near-interfacial V_O defect containing 2 added H atoms, a-La2O3 on a-SiO2, 1.8 Å into the amorphous La2O3 from interface 1 / r2SCAN (remark: one site in one model; the defect moves or rebonds away from this site; a lower structure may be missing; the passivant doesn't stay bonded at the defect; an unsure charge correction; its depth differs with its charge; not checked against measurements) / binding energy (positive if bound) relative to 2 separate atoms of interstitial H 5.5 Å into the amorphous La2O3 (Fermi level at the VBM of amorphous La2O3) -0.77 eV